Bi₂Ge₃O₉ (space group P6₃/m, No. 176), substitutional titanium on the bismuth site, 1 of 4 replaced
functional: r2SCAN+D3(BJ)-ATM
total spin magnetic moment of the cell: 1 μ_B
largest atomic spin magnetic moment: 0.620 μ_B

MgMnCr₄Se₈ (space group F4̄3m, No. 216), neutral interstitial magnesium, 28 atoms/cell
functional: MS1
total spin magnetic moment of the cell: 36 μ_B
largest atomic spin magnetic moment: 4.330 μ_B

Mg₂BiAsO₆ (space group Cmcm, No. 63), substitutional chlorine on the oxygen site (4-fold site), 1 of 24 replaced
functional: r2SCAN+D4
remark: doubtful: the moment doesn't fit the electron count, so bands are partly filled on this k-mesh
total spin magnetic moment of the cell: 0.630 μ_B
largest atomic spin magnetic moment: 0.041 μ_B

ordered Mg₀.₂₅Zn₀.₇₅S₀.₂₅Se₀.₇₅ (space group Cm, No. 8), substitutional copper on the magnesium site, 1 of 4 replaced
functional: AM05
remark: doubtful
total spin magnetic moment of the cell: 0.461 μ_B
largest atomic spin magnetic moment: 0.148 μ_B

ZrSn₂O₆ (space group P3̄1m, No. 162), neutral tin monovacancy, 27 atoms/cell
functional: LDA
total spin magnetic moment of the cell: 4 μ_B
largest atomic spin magnetic moment: 0.515 μ_B

lithium niobate-type MgTiO₃, substitutional tungsten on the magnesium site, 1 of 8 replaced
functional: r2SCAN
total spin magnetic moment of the cell: 2 μ_B

Li4OsH6 (space group R-3c), Ir substituting for Os, 1 in 4
functional: vdW-DF-cx
remark: doubtful
total spin magnetic moment of the cell: 0.136 μ_B
largest atomic spin magnetic moment: 0.025 μ_B

ZrPd₂O₆ (space group P3̄1m, No. 162), substitutional silver on the palladium site, 1 of 6 replaced
functional: mBEEF
total spin magnetic moment of the cell: 1 μ_B
largest atomic spin magnetic moment: 0.401 μ_B

Cu₂HfBr₆ (space group R3̄, No. 148), neutral hafnium monovacancy, 36 atoms/cell
functional: r2SCAN+D3(BJ)
total spin magnetic moment of the cell: 4.001 μ_B
largest atomic spin magnetic moment: 0.358 μ_B

ε-InSe, substitutional phosphorus on the selenium site (site 1 of 2), 1 of 16 replaced
functional: rev-vdW-DF2
remark: doubtful: the moment doesn't fit the electron count, so bands are partly filled on this k-mesh
total spin magnetic moment of the cell: 0.555 μ_B
largest atomic spin magnetic moment: 0.050 μ_B

K3CuC4N4 (space group R3c), neutral Cu vacancy, 48-atom cell
functional: PBEsol
total spin magnetic moment of the cell: 1 μ_B
largest atomic spin magnetic moment: 0.226 μ_B

ordered Sc₀.₄Ga₀.₂Al₀.₄N (space group R3m, No. 160), neutral scandium monovacancy (site 2 of 2), 40 atoms/cell
functional: optB88-vdW
remark: doubtful
total spin magnetic moment of the cell: 0.966 μ_B

La₂LuScO₆ (space group P6̄m2, No. 187), substitutional fluorine on the oxygen site (next to 3 Lu), 1 of 24 replaced
functional: PBEsol
total spin magnetic moment of the cell: 1 μ_B
largest atomic spin magnetic moment: 0.050 μ_B

VMoO₅ (space group P4/n, No. 85), substitutional antimony on the vanadium site, 1 of 4 replaced
functional: optB88-vdW
total spin magnetic moment of the cell: 2 μ_B
largest atomic spin magnetic moment: 0.688 μ_B

tetragonal HfO₂, substitutional bismuth on the hafnium site, 1 of 16 replaced
functional: r2SCAN+D3(BJ)-ATM
total spin magnetic moment of the cell: 1 μ_B
largest atomic spin magnetic moment: 0.157 μ_B

LiCuAl₂Se₄ (space group I4̄2m, No. 121), neutral copper monovacancy, 32 atoms/cell
functional: WC
remark: doubtful
total spin magnetic moment of the cell: 0.022 μ_B
largest atomic spin magnetic moment: 0.004 μ_B

Zn₃S₂Se (space group P3m1, No. 156), substitutional bismuth on the selenium site, 1 of 4 replaced
functional: r2SCAN
remark: doubtful: the moment doesn't fit the electron count, so bands are partly filled on this k-mesh
total spin magnetic moment of the cell: 0.776 μ_B
largest atomic spin magnetic moment: 0.247 μ_B

Na₂CdGeSe₄ (space group I4̄, No. 82), substitutional antimony on the germanium site, 1 of 4 replaced
functional: LDA
total spin magnetic moment of the cell: 0.917 μ_B
largest atomic spin magnetic moment: 0.093 μ_B

La₃ScO₆ (space group R3̄, No. 148), neutral scandium monovacancy (site 2 of 2), 40 atoms/cell
functional: SOGGA
total spin magnetic moment of the cell: 3 μ_B
largest atomic spin magnetic moment: 0.121 μ_B

Mg₃V₂O₈ (space group Cmce, No. 64), substitutional germanium on the vanadium site, 1 of 4 replaced
functional: N12
total spin magnetic moment of the cell: 1 μ_B
largest atomic spin magnetic moment: 0.284 μ_B

InGa₂P₃ (space group Pmn2₁, No. 31), neutral gallium-on-phosphorus antisite defect (next to 4 Ga), 24 atoms/cell
functional: LDA
remark: doubtful: the moment doesn't fit the electron count, so bands are partly filled on this k-mesh
total spin magnetic moment of the cell: 0.777 μ_B
largest atomic spin magnetic moment: 0.210 μ_B

InTaO₄ (space group C2/m, No. 12), substitutional tungsten on the tantalum site, 1 of 6 replaced
functional: OFR2
total spin magnetic moment of the cell: 1 μ_B
largest atomic spin magnetic moment: 0.705 μ_B

Sc₃CoAu₂ (space group P4/mmm, No. 123), substitutional niobium on the scandium site (13-fold site), 1 of 12 replaced
functional: HSE06
remark: doubtful
total spin magnetic moment of the cell: 3.301 μ_B

Cu₂ZnSiS₄ (space group Pmn2₁, No. 31), substitutional niobium on the silicon site, 1 of 4 replaced
functional: TM
total spin magnetic moment of the cell: 0.999 μ_B
largest atomic spin magnetic moment: 0.679 μ_B